MoReS2Te2 (space group No. 44), (110) facet, 5.1 Å thin film
functional: DFT (PBE)
mean distance to the nearest neighbour: 2.484 Å
distance between the film's outermost nuclei: 3.943 Å
shortest distance between two atoms: 2.323 Å

Sn2SeS3 (space group P-3m1)
functional: PBE+D3(BJ)
lattice constant a: 7.421 Å
lattice constant c: 5.872 Å
density: 4.892 g/cm³
mean distance to the nearest neighbour: 2.612 Å
mean spacing of the layers: 5.872 Å